crystal; space group; case; functional; remark; mean electron mass [electron masses]
MgO6Sn2Zn; Pm, monoclinic; -; DFT (PBEsol); -; 0.15
CdO2Sn; P4mm, tetragonal; -; SCAN; -; 0.38
HfGeO4; R-3m; -; DFT (r2SCAN); -; 0.41
O5SnW; I4mm, tetragonal; -; LDA+U; -; 1.27
Al2Ga5InS8; P3m1, trigonal; -; r2SCAN+D3(BJ); -; 0.85
Br3Cs2I3Pb2; Pmmm, orthorhombic; at p = 0.5 GPa; DFT (PBEsol); -; 0.14
O6PtSeSr2; C2/m, monoclinic; -; DFT (PBE); doubtful; 0.88
Se6SnTiZr; -; 2D form, in-plane strain: +2.4%, biaxial; DFT (PBEsol); -; 0.63
Cs2I3Na; P-3m1, trigonal; -; RPBE+D3; -; 0.37
Li2S4SnSr; I-42m, tetragonal; at p = 1 GPa; DFT (PBEsol); doubtful; 0.71
CaS2Sr; R-3m, rhombohedral; -; DFT (PBE); -; 0.43
SiGe; P21/m; -2% biaxial strain in the (001) plane; DFT (r2SCAN); -; 0.29